Computed values

Crystal; Symmetry; experiment; Functional; Formation energy from the elements [eV atom⁻¹]
Pd5Ag4Zn; #123; -; r2SCAN; -0.19
MoPd6Zn; #123; -; r2SCAN; -0.22
Sr2Pd4AuAs3; #115; -; r2SCAN; -0.75
BaAg2S2; #141; -; r2SCAN+rVV10; -1.05
SrAu9In2; R-3m; -; r2SCAN; -0.27
LaPO4; #88; LaPO4 (monoclinic, P21/c): formation enthalpy = -1912.5 kJ/mol, or -3.3036 eV/atom (298 K); r2SCAN; -3.24
NaAu3Ge; #205; -; r2SCAN; -0.25
YBi2O4F; #123; -; r2SCAN; -2.35
Ga2ZrCl6; #14; -; r2SCAN+rVV10; -1.58
CsMoO(P2O7); #14; -; r2SCAN+U; -2.40
CuZnCr4Te8; #216; -; r2SCAN+rVV10; -0.43
Sc2TiCo5Si2; #127; -; r2SCAN; -0.49
La2AgScTe5; #36; -; r2SCAN+rVV10; -1.45
Ca6Ni2Bi; #71; -; r2SCAN; -0.30
La6Ag2ON; #14; -; r2SCAN+rVV10; -1.06
Ba5PuS6; #12; -; r2SCAN+rVV10; -2.35
Sr2LaCu9; #166; -; r2SCAN; -0.02
Sr3ZrV2O9; #5; -; r2SCAN+U; -3.17
InF4; #12; -; r2SCAN+rVV10; -2.18
Zn4CrSe5; #8; -; r2SCAN; -0.75
C6H9GdO9; #4; -; r2SCAN+rVV10; -1.12
Sr3Ru4Sn4; #217; -; r2SCAN; -0.38
Na2YPuS4; #10; -; r2SCAN; -2.04
LaMgGe2; Pnma; -; r2SCAN; -0.64